First-principles data

At the DFT (r2SCAN) level, tetragonal RbLaThTiO6 in P4/nmm shows a calculated least direct gap of 2.39 eV.
According to DFT (r2SCAN), tetragonal KTi3ON3 in P4/nmm has a volume of 13 Å³/atom.
According to DFT (r2SCAN), hexagonal ScNb3Mo2N6 in P-6 has a magnetic moment of 0.0 μB/atom.
At the r2SCAN+rVV10 level, orthorhombic SrSn2Se5 in Pbam shows a bulk modulus of 44 GPa.
At the DFT (r2SCAN) level, the (0001) surface of hexagonal Pt2Ge in P6_3/mmc shows a work function of 5.0 eV.
In experiments on Na3BiO4 (P2/c), the formation enthalpy is -288 kcal/mol, or -1.56 eV/atom (298 K). According to r2SCAN+rVV10, monoclinic Na3BiO4 in P2/c has a formation energy of -1.6 eV/atom.
According to r2SCAN+rVV10, the (100) surface of Ca3MgS4 in Pm-3m has a surface energy of 0.6 J/m2.
In the lab, CuGeO3 (Pmma) shows a density of 5.11 g/cm³. At the DFT (r2SCAN) level, orthorhombic CuGeO3 shows a density of 5.03 g/cm³, an energy above competing phases of 36 meV/atom and a cohesive energy of 4.62 eV/atom.
At the r2SCAN+rVV10 level, monoclinic CdSnF6 in P2_1/c (without spin polarization) shows a formation energy of -2.7 eV/atom.
At the DFT (r2SCAN) level, V_N^× in trigonal ZrSi2N4 in P-3m1 (μ_N at the N-rich limit) shows a formation energy of 3.5 eV.
According to DFT (PBEsol), tetragonal CaYNiGa3 in I-4m2 has a density of 5.51 g/cm³, an energy above competing phases of 21 meV/atom and a states at Fermi level of 0.60 per eV per atom.
At the DFT (r2SCAN) level, cubic Na3PbNb4O12 in Im-3 shows a shear modulus of 97 GPa and a Young's modulus of 239 GPa.
According to DFT (r2SCAN), triclinic CaHf4O9 in P1 (without spin polarization) has a formation energy of -3.7 eV/atom.
At the DFT (r2SCAN) level, monoclinic K9BaO(CN2)4F in P2 shows a formation energy of -0.9 eV/atom.
At the r2SCAN+rVV10 level, triclinic CuV3O8 in P-1 shows a calculated band gap of 0.4 eV.
At the r2SCANh level, hexagonal BaSn3O4 in P-62c shows a formation energy of -1.8 eV/atom.